formula	symmetry	method	remark	ΔE_f [eV per atom]
MgGe2HgTe4	P2/m, no. 10	vdW-DF3-opt1	doubtful: it includes the strain energy of another functional's geometry	-0.2
K4CdP2	R-3m, no. 166	SCAN	-	-0.5
RbLi2CuSe2	I4mm, no. 107	DFT (r2SCAN)	-	-1.1
Nb2PtAl3	P6_3/mmc, no. 194	DFT-PBEsol	-	-0.7
MgScNO	Pmma, no. 51	SevenNet-0 (machine-learned potential)	-	-2.2
As2OSeS	P1	DFT (LDA)	doubtful: it relaxed to a cell whose proportions differ from the given one's by over 8%	-0.5
Fe4Ni5	I4/mmm, no. 139	r2SCAN+rVV10	-	-0.1
GaB4As4Sb	I-4, no. 82	DFT (r2SCAN)	-	0.0
Zr2NiAs4	P-4m2	OFR2	-	-0.9
CsRbF2	P4/mmm	r2SCAN+D4	doubtful: it includes the strain energy of another functional's geometry	-2.8
PtAu2Zn	P4mm, no. 99	r2SCAN-L	doubtful: it includes the strain energy of another functional's geometry	-0.2
Ga3Al2Bi2Sb3	C2	hybrid DFT (HSE06)	-	-0.2
TaNi2Si2	I4/mmm, no. 139	DFT-PBEsol	-	-0.6
Cd2SbAsS4Br2	Cm, no. 8	MACE-MPA-0 (machine-learned potential)	-	-0.5
Ba2SrCa7Mg2	I4mm, no. 107	DFT (r2SCAN)	-	0.0
YLiSSe	Cmm2, no. 35	MACE-MPA-0 (machine-learned potential)	-	-1.7
NbW2S4Te2	Cm, no. 8	r2SCAN+rVV10	-	-0.8
V4CrMn	P4/mmm, no. 123	hybrid DFT (HSE06)	-	0.2
RbLiTe	P4/nmm, no. 129	DFT (r2SCAN)	-	-1.3
AuGeAs	P3m1, no. 156	DFT-PBEsol	-	0.1
Mg2Si2P3Bi	C2, no. 5	DFT (r2SCAN)	-	-0.3
MgCd3S4	I-42m	hybrid DFT (HSE06)	doubtful: it includes the strain energy of another functional's geometry	-0.9
LaRuGe3	I4mm, no. 107	DFT (LDA)	-	-0.7
HfAu2	I4/mmm, no. 139	PET-OMAD-S (machine-learned potential)	-	-0.6
Ti3Ni	P4/mmm, no. 123	rev-vdW-DF2	-	-0.2
KRhS2	P-3m1	PET-MAD-S 1.6 (machine-learned potential)	-	-1.0
Cd3SSe2	Immm, no. 71	PET-OMat-S (machine-learned potential)	-	-0.5
Na2YAuI5Br	P1	r2SCAN+D3(BJ)-ATM	-	-1.5
Li2AlInSeS3	P1, no. 1	optB88-vdW	doubtful: it includes the strain energy of another functional's geometry	-1.2
ZrSi2C3	Imm2, no. 44	rSCAN	doubtful: it includes the strain energy of another functional's geometry	-0.2
TiMoSi2	C2/m, no. 12	PET-MAD-S 1.6 (machine-learned potential)	-	-0.3
V6ZnSb	Pm-3, no. 200	PET-OMat-S (machine-learned potential)	-	0.0